Simulation summary

Au3Lu (space group Pmmn, #59) | DFT-r2SCAN | lattice parameter a: 4.954 Å | length of lattice vector b: 6.060 Å | lattice constant c: 5.071 Å | volumetric mass density: 16.71 g/cc | average nearest-neighbor distance: 2.934 Å | shortest nearest-neighbor distance: 2.929 Å
NiCoAs (space group F-43m, #216), (110) surface, 7.6 Å film | vdW-DF3-opt1 | calculated band gap: 0.00 eV
TiCo2Al5 (space group P2/m) | DFT-HSE06 | N(E) within ~0.4 eV of EF: 0.370 states/eV per atom
AlY3O (space group Pm-3m, #221), Ta substituting for Y (TaY), 1 in 24 | BEEF-vdW | N(E) within ~0.4 eV of EF: 0.596 states/eV per atom